Computed values

formula; method; remark; minimum energy thermochemically required for the reaction at 0 K [eV]
gas-phase ion-pair formation e⁻ + InMe2(NHtBu) → InMe(NHtBu)⁺ + CH3⁻ + e⁻; ωB97M-V//ωB97X-D3(BJ); not checked against measurements; 8.55